DFT results

Q: What does PET-OMat-S (machine-learned potential) give for ordered Sn0.3Ge0.7 (#160)?
A: The lowest zone-centre optic mode frequency (negative when imaginary) is 29.30 1/cm.

Task: estimate the r²SCAN result for rock-salt LiCl (Fm-3m) (-1% uniaxial strain along [111]) (remark: doubtful).
Answer: lowest zone-centre optic mode frequency (negative when imaginary) 209.5 1/cm

Task: estimate the PET-OMat-S (machine-learned potential) result for Cu2AuSn (#225).
Answer: lowest zone-centre optic mode frequency (negative when imaginary) 92.88 1/cm

Q: What does MACE-MPA-0 (machine-learned potential) give for rutile (titanium dioxide) (+0.5% (001) biaxial strain)?
A: The lowest zone-centre optic mode frequency (negative when imaginary) is -116.0 1/cm.

Q: What does SevenNet-0+D3(BJ) (machine-learned potential) give for TiSiN2O (#9)?
A: The lowest zone-centre optic mode frequency (negative when imaginary) is 136.1 1/cm.

Task: estimate the GGA-PBE result for In2GaAs3 (#44) (+2% biaxial (001) strain at constant perpendicular cell length).
Answer: lowest zone-centre optic mode frequency (negative when imaginary) 54.76 1/cm

Task: estimate the GGA-PBEsol result for CdZnTe2 (R3m) (-1.5% biaxial strain in the (0001) plane).
Answer: lowest zone-centre optic mode frequency (negative when imaginary) 31.18 1/cm

Q: What does DFT-LDA give for InGa2Sb3 (#156)?
A: The lowest zone-centre optic mode frequency (negative when imaginary) is 33.40 1/cm.

Task: estimate the GGA-PBE result for TiHfCN (#123) (-1% (001) biaxial strain).
Answer: lowest zone-centre optic mode frequency (negative when imaginary) 222.5 1/cm

Task: estimate the PET-OMAD-S (machine-learned potential) result for ordered InAs0.25Sb0.75 (#38) (with the lattice vectors of Ga4AsSb3).
Answer: lowest zone-centre optic mode frequency (negative when imaginary) -39.47 1/cm

Q: What does r²SCAN give for InGa2AlSb4 (Pmm2) (at 2 GPa)?
A: The lowest zone-centre optic mode frequency (negative when imaginary) is 40.62 1/cm.

Q: What does GGA-PBE give for MgGeN2 (P3m1) (+2.25% shear strain between [1-100] and [0001])?
A: The lowest zone-centre optic mode frequency (negative when imaginary) is 157.0 1/cm.

Task: estimate the GGA-PBEsol result for a freestanding sheet of In4TeSSe2.
Answer: lowest zone-centre optic mode frequency (negative when imaginary) 35.74 1/cm

Task: estimate the PET-MAD-S 1.6 (machine-learned potential) result for CdHgS2 (P3m1).
Answer: lowest zone-centre optic mode frequency (negative when imaginary) 29.23 1/cm

Q: What does SevenNet-0+D3(BJ) (machine-learned potential) give for PbSc2ZrO6 (#123)?
A: The lowest zone-centre optic mode frequency (negative when imaginary) is -277.2 1/cm.

Q: What does GGA-PBEsol give for ScAl2N3 (#156)?
A: The lowest zone-centre optic mode frequency (negative when imaginary) is 118.1 1/cm, the direction-averaged optical dielectric constant is 5.638, the long-wavelength refractive index n∞ averaged over polarisation directions is 2.374 and the refractive index difference ne − no is -0.057.

Task: estimate the MACE-MPA-0 (machine-learned potential) result for FeMn2Ni (#123).
Answer: lowest zone-centre optic mode frequency (negative when imaginary) 155.9 1/cm

Task: estimate the MACE-MPA-0 (machine-learned potential) result for Sn2CO6 (C222) (remark: doubtful: it relaxed to a cell whose proportions differ from the given one's by over 8%).
Answer: lowest zone-centre optic mode frequency (negative when imaginary) -136.9 1/cm

Task: estimate the r²SCAN result for HgS (P63mc).
Answer: lowest zone-centre optic mode frequency (negative when imaginary) 20.49 1/cm

Q: What does GGA-PBEsol give for HfTi2O6 (#5)?
A: The lowest zone-centre optic mode frequency (negative when imaginary) is 52.63 1/cm, the direction-averaged optical dielectric constant is 3.273 and the long-wavelength refractive index n∞ averaged over polarisation directions is 1.809.

Task: estimate the PET-OMat-S (machine-learned potential) result for Cd4SSeTe2 (#6) (+1.5% (001) biaxial strain).
Answer: lowest zone-centre optic mode frequency (negative when imaginary) 26.86 1/cm

Task: estimate the PET-OMAD-S (machine-learned potential) result for ordered HgS0.5Se0.5 (#156) (with the lattice vectors of Cd2SSe).
Answer: lowest zone-centre optic mode frequency (negative when imaginary) 17.01 1/cm

Task: estimate the PET-OMAD-S (machine-learned potential) result for omega-phase titanium.
Answer: lowest zone-centre optic mode frequency (negative when imaginary) 112.4 1/cm

Q: What does PET-OMat-S (machine-learned potential) give for fluorite-type purple plague (+1.6% strain along [001], no Poisson relaxation)?
A: The lowest zone-centre optic mode frequency (negative when imaginary) is 192.2 1/cm.